DFT results

DFT-HSE06 predicts that a neutral vacancy on the Ge sublattice (site 2 of 7) in ordered Ge$_{1.75}$Si$_{0.25}$C (P3m1) (36-atom cell) has a near-Fermi-level density of states (DOS, window half-width ≈ 0.4 eV) of 0.104 states/eV per atom.